ZrCoSn in P-62m
functional: DFT-r2SCAN
N(E_F) with SOC: 0.22 per eV per atom